| compound | space group | case | method | remark | binding energy to the dislocation (positive if they attract, charge -1) [eV] |
|---|---|---|---|---|---|
| gallium(III) arsenide | F-43m | C_As at the As core of the perfect 60° dislocation, Burgers vector 1/2⟨110⟩, line along ⟨110⟩, glide plane (111), core structure: glide set, with a 5/7 ring and a single period, one defect per 16.0 Å of line | HSE06 on r2SCAN geometries | the same calculation in r2SCAN missed its lab check in Si; includes the potential of a charged line, which depends on the cell | 0.58 |